According to LAK with a full core hole on r2SCAN geometries, a random O atom in a-InGaZnO (In:Ga:Zn = 3:1:1) (no defects introduced) (remark: such values missed their lab check; a learned potential made the glass) has an E_centroid (O K-edge XAS, 528–548 eV, 1 eV broadening, calibrated to expt. ZnO peak, avg. of the 9 sites bonded to 3 In) of 538.25 eV, a mean O K-edge absorption centroid energy of the 9 O atoms bonded to 3 In and 1 Ga (window 528–548 eV, broadening 1 eV, energy scale calibrated to the measured peak of ZnO) of 538.46 eV, a mean O K-edge absorption centroid energy of the 5 O atoms bonded to 3 In and 1 Zn (window 528–548 eV, broadening 1 eV, energy scale calibrated to the measured peak of ZnO) of 538.21 eV and an E_centroid (O K-edge XAS, 528–548 eV, 1 eV broadening, calibrated to expt. ZnO peak, avg. of the 6 sites bonded to 4 In) of 538.21 eV.
At the r2SCAN with half a core hole level, the O atom (of those within 4 Å) whose 1s level changes most at an O vacancy (charge +2) in a-InGaZnO4 (cooling rate 3 K/ps) (remark: such values missed their lab check; a learned potential made the glass; some sites aren't minima in HSE06; some sites include a lasting rearrangement of the glass) shows an O K-edge absorption centroid (528–548 eV, 1 eV broadening, calibrated to the measured ZnO peak, maximum over 38 sites) of 539.43 eV, a 1σ scatter in the centre of gravity of the oxygen K-edge absorption among 38 sites of 0.37 eV, a mean O K-edge absorption centroid energy of the 4 O atoms bonded to 2 In and 2 Ga (window 528–548 eV, broadening 1 eV, energy scale calibrated to the measured peak of ZnO) of 539.00 eV, an O K-edge XAS centroid (528–548 eV, 1 eV broadening, calibrated to the measured ZnO peak, averaged over the 5 O sites bonded to 2 In, 1 Ga and 1 Zn) of 538.55 eV, an E_centroid (O K-edge XAS, 528–548 eV, 1 eV broadening, calibrated to expt. ZnO peak, avg. of the 3 sites bonded to 3 In) of 538.13 eV and an O K-edge XAS centroid (528–548 eV, 1 eV broadening, calibrated to the measured ZnO peak, averaged over the 3 O sites bonded to 1 In, 2 Ga and 1 Zn) of 538.91 eV.
At the r2SCAN with half a core hole level, the O atom (of those within 4 Å) whose 1s level changes most at an O vacancy (charge +2) in a-InGaZnO (In:Ga:Zn = 10:1:1) (remark: such values missed their lab check; a learned potential made the glass; some sites aren't minima in HSE06; some sites include a lasting rearrangement of the glass) shows an O K-edge XAS centroid (528–548 eV, 1 eV broadening, calibrated to the measured ZnO peak, averaged over the 3 O sites bonded to 2 In, 1 Ga and 1 Zn) of 538.49 eV, an E_centroid (O K-edge XAS, 528–548 eV, 1 eV broadening, calibrated to expt. ZnO peak, avg. of the 6 sites bonded to 3 In) of 538.44 eV, a mean O K-edge absorption centroid energy of the 8 O atoms bonded to 3 In and 1 Zn (window 528–548 eV, broadening 1 eV, energy scale calibrated to the measured peak of ZnO) of 538.12 eV, an E_centroid (O K-edge XAS, 528–548 eV, 1 eV broadening, calibrated to expt. ZnO peak, avg. of the 10 sites bonded to 4 In) of 538.15 eV, an O K-edge onset shift relative to the same atom without the defect, averaged over 33 sites of -0.24 eV and a chemical shift of the O K absorption edge onset relative to the same atom with no defect (bottom of the range over 33 sites) of -1.08 eV.